| Compound | System | Functional | Result |
|---|---|---|---|
| Cu(C6H5O7)(OH)(H2O)²⁻ ion in water solution | distorted square pyramidal, doublet, ligand bound by 1 alcohol OH and 2 carboxyl O, protonated at coordinated alcohol O; ligand, in any protonation state: citrate | ωB97M-V/SMD//B3LYP-D4 with no outer waters | Wiberg bond index (WBI) for Cu–O(carboxyl) 0.20; Wiberg bond order from Cu to the ligand's alcohol OH 0.06; Cu-OH bond order (Wiberg) 0.32; Wiberg index of the copper–water bond 0.14 |
| [Cu(C2O4)(OH)(H2O)2]- (solvent: water) | square pyramidal, doublet, ligand bound by 2 carboxyl O; ligand, in any protonation state: oxalate | ωB97M-V/SMD//B3LYP-D4 with no outer waters | Wiberg bond index (WBI) for Cu–O(carboxyl) 0.20; Cu-OH bond order (Wiberg) 0.31; min. Cu–O(aqua) Wiberg bond order (WBO) 0.06; highest WBI among the Cu–H2O bonds 0.14 |